Computed values

Within HISS, the Mg₂ScPd₂(101̄0) surface (space group #164) (slab thickness = 11.7 Å) is found to have a work function of 3.78 eV.